RPBE//rev-vdW-DF2 predicts that H transfer from adsorbed cyclo[CH2CH2CH2CH2CH2CH2CHCH] to the Si-terminated PtSi(011) surface (indexed with b < a < c) to form adsorbed cyclo[CH2CH2CH2CHCH2CH2CHCH] (remark: not checked against measurements) has a surface reaction energy ΔE, each adsorbate in its own cell of 0.37 eV. r²SCAN+rVV10 predicts that the reaction N-H* + HfCl4 → N-HfCl3* + HCl at a full inhibitor layer of butyltrihydroxysilane (bound by Si(nBu)(OH)3 + NH2* → SiC4H11O3* + NH3; 3.4 per nm²) on amorphous Si3N4 with surface densities of 4.3 NH2 and 4.3 NH per nm² (1.16 nm² surface unit cell) (remark: not checked against measurements; its edge-sharing tetrahedra may be unusually reactive; one patch of a glass that a learned potential made; the slab has a lower form) has a reaction energy from the separated reactants to the adsorbed products of 0.87 eV. optB88-vdW//rev-vdW-DF2 predicts that the reaction Ir(cod)(Cp)* → Ir(cyclo[CCHCHCHCH])(cod)* + H* on Ir(111) (cod: 1,5-cyclooctadiene) (remark: this method puts whole depositions too far uphill) has a surface reaction energy ΔE, each adsorbate in its own cell of -2.65 eV. optB88-vdW//rev-vdW-DF2 predicts that decomposition of adsorbed CC(O)CHC(C)O to adsorbed CHC(C)O and adsorbed CCO on Rh(211) with 5.6 preadsorbed O atoms per nm² (1.07 nm² surface supercell) (remark: not checked against measurements; the layer rearranges into a higher form than its reference, and a lower one may exist; the search may have missed a lower arrangement of the layer) has a surface reaction energy ΔE, each adsorbate in its own cell of -0.22 eV. RPBE//rev-vdW-DF2 predicts that the surface reaction CH3CHCH2_ads → CH2CHCH2_ads + H_ads on single-crystal Mo(110) (remark: not checked against measurements) has a surface reaction energy ΔE, each adsorbate in its own cell of -0.48 eV. rev-vdW-DF2 gives the reaction SiICH3* → CH3* + SiI* on Si-terminated Mo3Si(110) (remark: not checked against measurements) a surface reaction energy ΔE, each adsorbate in its own cell of 0.37 eV. r²SCAN+rVV10//rev-vdW-DF2 gives the reaction CHC* + O* → C2* + OH* on Ru(10-15) (remark: not checked against measurements) a surface reaction energy ΔE, each adsorbate in its own cell of 0.33 eV. r²SCAN+rVV10//rev-vdW-DF2 gives the reaction Ni(CH3NC(CH3)NCH2)(Me-amd)* → Ni(Me-amd)* + CH3NC(CH3)NCH2* on Ni-terminated δ-Ni2Si(100) (axes b < a < c) (Me-amd: N,N'-dimethylacetamidinate) (remark: this method puts whole depositions too far uphill) a surface reaction energy ΔE, each adsorbate in its own cell of -0.30 eV. r²SCAN+rVV10 gives the reaction [C4H9S]* + HfCp2Cl2 → Cl* + [C4H9S]Hf(C5H5)2Cl (HfCp2Cl2 = dichlorobis(cyclopentadienyl)hafnium) at a full inhibitor layer of butanethiol (bound by BuSH + OH* → C4H9S* + H2O; 3.3 per nm²) on non-crystalline HfO2 with 6.7 surface OH groups per square nanometer (1.19 nm² surface unit cell) (remark: not checked against measurements; one patch of a glass that a learned potential made) a reaction energy from the separated reactants to the adsorbed products of -0.31 eV. optB88-vdW//rev-vdW-DF2 gives the reaction CH3C(CH)CH2* → CH3C(C)CH2* + H* on Al-terminated Al3Ta(110) (remark: not checked against measurements) a surface reaction energy ΔE, each adsorbate in its own cell of 0.35 eV. rev-vdW-DF2//r²SCAN+rVV10 predicts that the reaction O-H* + PCl3 → O-PCl2* + HCl on SiO2 (amorphous, dried, strained exposed Si, 1.4 free OH/nm²) (1.45 nm² surface unit cell) (remark: not checked against measurements; one patch of a glass that a learned potential made; the slab has a lower form) has a reaction energy from the separated reactants to the adsorbed products of -0.55 eV, a reaction energy from the separated reactants to the separated products of -0.35 eV and a ΔE_des (gaseous product) of 0.20 eV. RPBE//rev-vdW-DF2 gives the reaction Ni(CH3N(CH3)CH2CHN(CH3)CH3)Cl2* → NiCl2* + CH3N(CH3)CH2CHN(CH3)CH3* on Si-terminated NiSi2(111) (remark: this method puts whole depositions too far uphill) a surface reaction energy ΔE, each adsorbate in its own cell of -1.53 eV.